Al2Ga3PSb3As (#8); DFT (PBEsol); conduction-band effective mass: 0.06 mₑ
Co3Se4 (#12), (0 0 1) face, 15.8 Å thin film; DFT (PBEsol); magnetization M: 0.1 μ_B/atom